| Crystal | Space group | Theory | Average volume per atom [Å3/atom] |
|---|---|---|---|
| Sn2OFBr | Cmme, #67 | SevenNet-l3i5 (machine-learned potential) | 21.4 |